{"formula": "hexagonal lithium chloride", "sg": "P6₃mc", "xc": "r2SCAN meta-GGA", "energy relative to the rocksalt structure [meV/atom]": 4.07}
{"formula": "cubic Sc₃InN₄", "sg": "Pm3̄m", "xc": "SevenNet-0 (machine-learned potential)", "formation energy [eV/atom]": -1.4}
{"formula": "Zn6S3Se2Te", "sg": "P3m1", "xc": "DFT (PBE)", "volume [Å³/atom]": 23}
{"formula": "Mg2C", "sg": "Fm-3m", "case": "-3.6% uniaxial strain along [001], other dimensions held", "xc": "DFT (PBEsol)", "remark": "without LO-TO splitting", "highest zone-center phonon [cm-1]": 435}
{"formula": "trigonal Se", "sg": "P3221", "case": "-0.75% uniaxial strain along [11-20]", "xc": "r2SCAN+D3(BJ)", "lattice constant c [Å]": 5.026, "density [g/cm³]": 4.871, "mean distance to the nearest neighbour [Å]": 2.384, "shortest distance from Se to its first shell of neighbours [Å]": 2.384, "longest distance from Se to its first shell of neighbours [Å]": 2.384, "mean transverse strain [%]": 0.214, "expt.": "unstrained Se (metallic, P3121): density 4.79 g/cm³ (298 K); unstrained Se (metallic, hexagonal A8, P3121): a = 4.364, c = 4.959 Å (298 K)"}
{"formula": "NiAs-type AuSn", "case": "(112̄0) biaxial strain, ε = -1.5%", "xc": "DFT (PBEsol)", "strain normal to the (11-20) plane [%]": 1.765}
{"formula": "MoReS2Te2", "sg": "P3m1", "case": "+0.5% biaxial strain in the (0001) plane", "xc": "PBE+D3(BJ)", "volume [Å³/atom]": 20}
{"formula": "matlockite-type BaFCl", "xc": "DFT-LDA", "calculated smallest direct gap [eV]": 5.160}